Calculations on the gas-phase dissociative electron attachment e⁻ + Si(OH)2(OEt) → Si(OH)(OEt) + OH⁻ with ωB97M-V//ωB97X-D3(BJ) (remark: not checked against measurements) yield a thermodynamic threshold energy at 0 K of 1.51 eV.
Calculations on the gas-phase reaction Ti(NHMe)(NMe2)3 → Ti(NMe2)3 + NHMe with PBE0-D3(BJ) (remark: not checked against measurements) yield a DH_298 (bond dissociation enthalpy) of 334.9 kJ/mol and a ΔrS(298 K, 1 bar) of 168 J/(mol K).
Calculations on the C_Si-Sb_Si complex in Si (charge 0, spin 1/2, about C3v symmetry, nucleus: Si with 4 Si at 2.34 to 2.36 Å, 6.38 Å from the atom with the most spin, mean of 3 alike) with r²SCAN on HSE06 geometries yield a Voronoi spin population of the atom of 0.015 electrons.
Calculations on Cu [Fm-3m] (in tension along [221], other stresses relaxed) with r2SCAN meta-GGA yield a volumetric strain at a tensile strain of 1% of 0.4 %, a volumetric strain at a tensile strain of 2.5% of 0.9 %, a volumetric strain at a tensile strain of 5% of 1.7 %, a volumetric strain at a tensile strain of 6.2% of 1.9 %, a volumetric strain at a tensile strain of 7.5% of 2.0 % and a volumetric strain at a tensile strain of 10% of 1.4 %.
With one-shot HSE06 on r²SCAN+rVV10 orbitals and geometries, we obtain for a vacuum-separated HfO2 (110) slab containing 6 cation planes and constructed from the tetragonal structure (space group P42/nmc) (indexed on a 3.6 × 3.6 × 5.2 Å cell, with 4 H2O taken up on each face per 26 Å² cell) (remark: not checked against measurements; some molecules are loosely bound and turn easily; sensitive to the arrangement of H; the k-mesh can miss a band edge) a mean IE of the two faces of 7.29 eV, a mean electron affinity of the two faces of 1.12 eV and a calculated E_g (counting any surface states) of 6.18 eV.
With scalar-relativistic r²SCAN, we obtain for an isolated P⁰–V⁰ atom pair (lowest electronic state found, spin-unrestricted) a N_α − N_β at R = 0.15 Å of 0.00, a N_α − N_β at R = 0.2 Å of 0.00, a N_α − N_β at R = 0.25 Å of 0.00, a N_α − N_β at R = 0.3 Å of 2, a N_α − N_β at R = 0.35 Å of 0.00 and a N_α − N_β at R = 0.4 Å of 0.00.
With ωB97M-V/SMD//B3LYP-D4, we obtain for the reaction of the F⁻ anion with Si(GeH3)F2–GeH3 (model compound for SiGe) that cleaves the Si–Ge linkage in water (3 further explicit waters, etchant at 1 mol/L, associative path) (remark: this method missed its lab check; no saddle was found, so a constrained structure stands in for it) an electronic energy of the first saddle point (Si–F bond formation) measured from the separated reactants of -29.7 kJ/mol and an electronic energy of transition state 3, where the silicon–oxygen bond forms, relative to infinitely separated reactants of -32.6 kJ/mol.
With LAK on r²SCAN geometries, we obtain for an O atom (bonded to 1 In and 3 Zn; 2.86 Å from the defect) at an O vacancy holding one H (charge +1; as H on metal; the missing O was bonded to 2 In and 1 Zn; nearest metals Zn at 1.8 Å, In at 2.1 Å, Zn at 2.7 Å, In at 2.7 Å and Zn at 2.9 Å) in amorphous ternary oxide containing indium and zinc in a mole ratio of 1 to 3 (remark: such values missed their lab check; a learned potential made the glass; includes a lasting rearrangement of the glass) a ¹⁷O quadrupole coupling C_Q (eQV_zz/h) of 2.57 MHz.